When a surface Ru atom (bonded to H and 9 Ru, and to C of the adsorbate; level with the adsorbate-free surface's top heavy atom) beside intact adsorbed butanal on clean Ru(0001) (coverage 0.99 per nm²) is calculated with r2SCAN+rVV10, the bond length Ru-H is 1.82 Å, the shortest bond length Ru-Ru is 2.60 Å, the longest bond length Ru-Ru is 2.74 Å and the bond length Ru-C (to the adsorbate) is 2.26 Å.